## amorphous InGaZnO4 of low density (5.53 g/cm³), In atom (bonded to 5 O; 3.01 Å from the defect) at interstitial H (charge -1; as a hydroxyl; nearest metals In at 2.5 Å, In at 2.7 Å, Ga at 2.9 Å, In at 3.0 Å and Ga at 3.0 Å)
HSE06 on r2SCAN geometries results
remark: such values missed their lab check, which had only other elements; a learned potential made the glass; it may ionize in a larger cell; metals trap two of the electrons, and in HSE06 such forms are almost never as stable as charge +1
C_Q(¹¹⁵In): 191 MHz